When the (001) facet of S-Al2CuMg (film thickness 7.1 Å) is calculated with GGA-PBE, the computed energy band gap is 0.00 eV.
We ran GGA-PBEsol on the point defect P_Si in 2H-silicon carbide (P6_3mc) (substituted fraction x = 1/18) and found that its unit cell dimension a is 3.078 Å, its c is 5.021 Å, its mean dopant-site bond length (CN = 4) is 1.828 Å and its relative variation of the volume per atom is -0.396 %.
When InSbSTe2 (R3m) is calculated with PET-OMat-S+D3(BJ) (machine-learned potential), the bulk modulus B_0 is 39 GPa.
We ran r2SCAN meta-GGA on monoclinic Mo4S5Te2Se (Pm) (remark: doubtful: it includes the strain energy of another functional's geometry) and found that its E_form is -0.73 eV/atom.
When the (001) facet of tetragonal NiLaBN (P4/nmm) (film thickness 22.4 Å) is calculated with GGA-PBE, the surface energy σ is 0.82 J/m2.
We ran r2SCAN meta-GGA on InTe (Fm-3m) and found that its density of states within about 0.4 eV of the Fermi energy is 0.433 states/eV per atom.
When the (110) surface of rock-salt InN (Fm-3m) (8.2 Å film) is calculated with PBE+D3, the work function is 4.24 eV.
We ran MEAM (force field) on NiCu3 (R-3m) and found that its average volume per atom is 11.6 Å^3/atom.
We ran GGA-PBE on a two-dimensional crystal of ordered HfTe1.5Se0.5 (remark: doubtful: the cell and its end members may not have kept one structure) and found that its alloy formation energy referenced to the corresponding HfSe2 and HfTe2 sheets is 2.429 meV/atom.
When orthorhombic ordered Hf0.25Zr0.75N (Fmmm) is calculated with GGA-PBE, the density of states within about 0.4 eV of the Fermi energy is 0.311 states/eV per atom.
We ran GGA-PBEsol on triclinic ordered NbAs0.875P0.125 (P1) (remark: doubtful: it includes the strain energy of another functional's geometry) and found that its energy relative to the composition-weighted average of NbP and NbAs in their I41md forms is 3.342 meV/atom.
We ran PBE+D3(BJ) on a two-dimensional crystal of monoclinic AuAsP2Se7 (C2) (2L) and found that its avg. NN distance r_NN is 2.251 Å, its vertical distance between the top and bottom atoms is 9.565 Å and its avg. interlayer spacing is 5.862 Å.
When Ga2AlP3 (Imm2) is calculated with MS2 (remark: doubtful: it includes the strain energy of another functional's geometry), the E_form is -0.53 eV/atom.
When the point defect Ta_Zr in hexagonal Ti5Zr (P-6m2) (substituted fraction x = 1/4) is calculated with GGA-PBEsol, the ΔE_sub is 0.27 eV.
When the (110) facet of cubic Sn2CoMn (Fm-3m) (film thickness 8.9 Å) is calculated with MACE-MPA-0 (machine-learned potential) (remark: not the ground state), the surface energy σ is 0.34 J/m2.
When the (11-20) facet of trigonal ordered Ga0.75Al0.25As (P3m1) (film thickness 6.1 Å) is calculated with PBE0@PBE, the computed energy band gap is 2.17 eV. Experiment gives Ga0.75Al0.25As (alloy, F-43m) a band gap of 1.81 eV (film, 300 K, direct, reflectivity).
When the (100) facet of tetragonal ordered In0.2Ga0.8As (I-4) (film thickness 9.1 Å) is calculated with GGA-PBEsol, the surface energy σ is 0.91 J/m2.
When the (10-10) facet of rhombohedral GaF3 (gallium fluoride) (R-3c) (film thickness 7.2 Å) is calculated with SevenNet-0 (machine-learned potential), the surface energy σ is 0.53 J/m2.
When the (10-10) facet of trigonal Cd6Te5Se (P31m) (film thickness 20.8 Å) is calculated with GGA-PBEsol (remark: doubtful: it includes the strain energy of another functional's geometry), the surface energy σ is 0.24 J/m2.
We ran RPBE on the (100) surface of MnP-type NiSi (Pnma) (7.7 Å film) and found that its density of states within about 0.2 eV of the Fermi energy is 0.551 states/eV per atom.
We ran WC on the point defect Va_O^× (next to 3 Fe and 1 Mg) in cubic MgGeFe4O8 (F-43m) (28-atom cell, chemical potentials of the pure elements) (remark: doubtful: it includes the strain energy of another functional's geometry) and found that its defect formation enthalpy ΔH_f is 3.65 eV.
We ran GGA-PBEsol on the (110) facet of B2 iron rhodium (film thickness 6.4 Å) and found that its magnetic moment per atom is 2.11 μ_B/atom.
When Ti4CN3 (Pmmm) is calculated with PBEsol+U, the density of states within about 0.4 eV of the Fermi energy is 0.352 states/eV per atom.
We ran GGA-PBEsol on a film with its surfaces parallel to the (001) planes of In5Ag2 (~7 Å slab cut parallel to {210} of the cubic parent structure, with Sn occupying the outermost In sites) (remark: doubtful) and found that its density of states within about 0.2 eV of the Fermi energy is 0.454 states/eV per atom.
When the point defect Zn_Sb in a sheet of BiSbSeTe2 (Zn doping level: 14.3%) is calculated with GGA-PBEsol (remark: doubtful), the work function is 5.34 eV.
We ran r2SCAN meta-GGA on the (11-20) facet of wurtzite boron phosphide (film thickness 9.5 Å) and found that its electron affinity χ is 4.29 eV.
We ran DFT-LDA on a film with its surfaces parallel to the (110) planes of PdMg (thickness ≈ 9 Å, Al substituted for the outermost Mg) (remark: doubtful) and found that its density of states within about 0.2 eV of the Fermi energy is 0.477 states/eV per atom.
When the (11-20) facet of trigonal GaCaGeH (P3m1) (film thickness 4.2 Å) is calculated with optB86b-vdW (remark: doubtful: it includes the strain energy of another functional's geometry), the surface energy σ is 0.92 J/m2.
We ran GGA-PBE on the (11-20) facet of rhombohedral InAlSbBi (R3m) (film thickness 6.9 Å) and found that its electron affinity χ is 4.44 eV.
When the (100) surface of ZrSiO4 (I-4m2) (5.6 Å film) is calculated with GGA-PBE, the electron affinity χ is 2.61 eV.
When the point defect Ni_Li in monoclinic TiCoLi2O4 (C2/m) (Ni doping level: 12.5%) is calculated with GGA-PBE, the total spin magnetic moment of the cell is 13 μB and the maximum spin magnetic moment on a single atom is 2.383 μB.
When rock-salt magnesium selenide is calculated with GGA-PBE, the ε_s is 19.3.